r2SCAN run on hexagonal Mg6InSn intermetallic (space group P-6m2, hexagonal) finished: enthalpy of formation = -0.1 eV per atom
PET-OMAD-S (machine-learned potential) run on tetragonal YAu4 intermetallic (space group I4/mmm, tetragonal) finished: enthalpy of formation = -0.5 eV per atom
SOGGA11 run on CoPd5GeSi2 (space group Amm2) finished: enthalpy of formation = -0.5 eV per atom
AM05 run on cubic Ag3PSe4 (space group P-43m, cubic) finished: enthalpy of formation = 0.0 eV per atom
LDA run on orthorhombic Ga3AlP2As2 (space group Cmm2, orthorhombic) finished: enthalpy of formation = -0.4 eV per atom
PBEsol run on hexagonal KTlSi (potassium thallium silicide) (space group P-6m2, hexagonal) finished: enthalpy of formation = 0.1 eV per atom
LDA run on LiCaZn4Ga2Al2 (space group C222) finished: enthalpy of formation = -0.2 eV per atom
revTPSS run on tetragonal ScInBiO2 (scandium indium bismuth oxide) (space group I4mm, tetragonal) (remark: doubtful: it includes the strain energy of another functional's geometry) finished: enthalpy of formation = -1.7 eV per atom
PBEsol run on Rb2InBiBr6 (space group R3) finished: enthalpy of formation = -1.3 eV per atom
LDA run on tetragonal RbMgSb (rubidium magnesium antimonide) (space group P4/nmm, tetragonal) finished: enthalpy of formation = -0.6 eV per atom
LDA run on rhombohedral Pb2TeI2 (space group R-3m, rhombohedral) finished: enthalpy of formation = -0.7 eV per atom
PET-OMAD-S (machine-learned potential) run on trigonal Cd2SnS3 (cadmium tin sulfide) (space group P-3m1, trigonal) finished: enthalpy of formation = -0.5 eV per atom
PET-OMAD-S (machine-learned potential) run on tetragonal BaPtCuGe2 (barium platinum copper germanide) (space group I-4m2, tetragonal) finished: enthalpy of formation = -0.5 eV per atom
LDA run on tetragonal LaAg2Ga2 intermetallic (space group I4/mmm, tetragonal) finished: enthalpy of formation = -0.5 eV per atom
LDA run on cubic BaSrAuP (barium strontium gold phosphide) (space group F-43m, cubic) finished: enthalpy of formation = -0.9 eV per atom
r²SCAN+D4 run on monoclinic KAgO2 (potassium silver oxide) (space group C2/c, monoclinic) finished: enthalpy of formation = -0.8 eV per atom
r2SCAN run on trigonal Ca2Au2AsP (space group P3m1, trigonal) (remark: doubtful) finished: enthalpy of formation = -1.0 eV per atom
rev-vdW-DF2 run on LaSc2AlN4 (space group R3m) (remark: doubtful: it includes the strain energy of another functional's geometry) finished: enthalpy of formation = -1.6 eV per atom
PET-OMat-S (machine-learned potential) run on NbIr2Cu (space group I4/mmm) finished: enthalpy of formation = -0.4 eV per atom
TM run on tetragonal HfZrTa2Si2 (hafnium zirconium tantalum silicide) (space group I4mm, tetragonal) finished: enthalpy of formation = -0.8 eV per atom
RPA@r²SCAN run on tetragonal BaLaCuO4 (barium lanthanum copper oxide) (space group I4mm, tetragonal) finished: enthalpy of formation = -2.4 eV per atom
LDA run on tetragonal Zr3PdZn2 intermetallic (space group P4mm, tetragonal) finished: enthalpy of formation = -0.4 eV per atom
RPA@r²SCAN run on VGaRu2 (space group P4/mmm) finished: enthalpy of formation = -0.4 eV per atom
SCAN run on orthorhombic Pb2Sn2Se2TeS (space group Pmm2, orthorhombic) finished: enthalpy of formation = -0.4 eV per atom
TM run on cubic CoNi intermetallic (space group Pm-3m, cubic) finished: enthalpy of formation = 0.2 eV per atom
optB88-vdW run on monoclinic Mg2TaO3 (magnesium tantalum oxide) (space group C2/m, monoclinic) (remark: doubtful: it includes the strain energy of another functional's geometry) finished: enthalpy of formation = -2.3 eV per atom
r2SCAN run on monoclinic PtCd3 intermetallic (space group C2/m, monoclinic) finished: enthalpy of formation = -0.2 eV per atom
PET-OMAD-S+D3(BJ) (machine-learned potential) run on InGeTe3 (space group R-3) finished: enthalpy of formation = -0.1 eV per atom
RPA@r²SCAN run on trigonal B3N2P (space group P3m1, trigonal) finished: enthalpy of formation = -0.5 eV per atom
r²SCAN+D3(BJ) run on CsGaS2-mC16 (space group C2/c) (remark: doubtful: it includes the strain energy of another functional's geometry) finished: enthalpy of formation = -1.3 eV per atom
AM05 run on tetragonal La3Cd2 intermetallic (space group I4/mmm, tetragonal) finished: enthalpy of formation = -0.2 eV per atom
r2SCAN run on tetragonal Ca2RuZnO6 (calcium ruthenium zinc oxide) (space group I4/m, tetragonal) finished: enthalpy of formation = -2.0 eV per atom